Q: What does revPBE give for trigonal Cd5HgS3Se3 in P3m1?
A: The volume is 28.4 Å³/atom.

Q: What does PBE give for NaLiC2 in Imm2 (+3% biaxial strain in the (010) plane) (remark: doubtful)?
A: The harmonic mean of the directional hole effective masses is 2.067 m0.

Task: estimate the PBE+D3(BJ) result for 2H-tin(IV) sulfide (-2% axial strain in the [11-20] direction).
Answer: a-axis length 3.665 Å, cell length c 5.838 Å, theoretical density 4.526 g/cc, ⟨d_NN⟩ 2.569 Å, distance from tin to the closest atom in its first coordination shell 2.569 Å and maximum distance from Sn to its first-shell neighbors 2.594 Å
As measured, unstrained SnS2 (hexagonal, P-3m1) has a = 3.638, c = 5.88 Å and a density of 4.5 g/cm³.

Task: estimate the LDA result for ZnCuO2 in P4/mmm (on the lattice of ZnCdO2).
Answer: computed bandgap energy 0.00 eV

Task: estimate the r²SCAN result for a sheet of Sn2CO2 (+3% biaxial strain in its plane).
Answer: ionization energy 7.19 eV

Task: estimate the EAM (force field) result for W4Ag in Fmmm (+2.4% biaxial strain in the (001) plane).
Answer: strain energy 26.11 meV per atom and direction-averaged in-plane stress σ_ip (positive for tension) 10.21 GPa

Q: What does PBEsol give for monoclinic lithium chromium sulfide LiCrS2 in C2/m (+1.6% biaxial strain in (001), no Poisson relaxation)?
A: The net magnetization is 0.00 μB/atom.

Task: estimate the PBEsol result for rhombohedral SmLa intermetallic in R-3m.
Answer: net magnetization 3.20 μB/atom